According to r2SCAN, V₃Ni₅Sb₅ (space group C2, no. 5) has a first-neighbor distance r(V–Ni) of 2.34 Å and a first-neighbor distance r(Ni–Sb) of 2.45 Å.